{"compound": "In₂PtLa₈", "space_group": "C2/m", "method": "DFT (r2SCAN)", "calculated band gap with spin-orbit coupling [eV]": 0.00}
{"compound": "Sn₄Pd₆Ba", "space_group": "P6̄m2", "method": "DFT (r2SCAN)", "calculated band gap with spin-orbit coupling [eV]": 0.00}
{"compound": "PtPdLa₂Sb₂", "space_group": "P3m1", "method": "hybrid DFT (HSE06)", "calculated band gap with spin-orbit coupling [eV]": 0.00}
{"compound": "IrRhNb₆", "space_group": "Pm3̄", "method": "DFT (r2SCAN)", "calculated band gap with spin-orbit coupling [eV]": 0.00}
{"compound": "IrLaCa₂", "space_group": "Pnma", "method": "DFT (r2SCAN)", "calculated band gap with spin-orbit coupling [eV]": 0.00}
{"compound": "SnZr₄Te₅", "space_group": "C2/m", "method": "hybrid DFT (HSE06)", "calculated band gap with spin-orbit coupling [eV]": 0.00}
{"compound": "In₂Hf₂C", "space_group": "R3̄m", "method": "DFT (r2SCAN)", "calculated band gap with spin-orbit coupling [eV]": 0.00}
{"compound": "Th₂C₂Se", "space_group": "C2/c", "method": "hybrid DFT (HSE06)", "calculated band gap with spin-orbit coupling [eV]": 0.00}
{"compound": "BaCs₅I₈", "space_group": "I4̄", "method": "r2SCAN+rVV10", "calculated band gap with spin-orbit coupling [eV]": 0.00}
{"compound": "AlPt₃", "space_group": "P4/mbm", "method": "DFT (r2SCAN)", "calculated band gap with spin-orbit coupling [eV]": 0.00}
{"compound": "Pt₄RuNb₅", "space_group": "P4/mmm", "method": "DFT (r2SCAN)", "calculated band gap with spin-orbit coupling [eV]": 0.00}
{"compound": "Ca₃Sb₄", "space_group": "Fdd2", "method": "hybrid DFT (HSE06)", "calculated band gap with spin-orbit coupling [eV]": 0.00}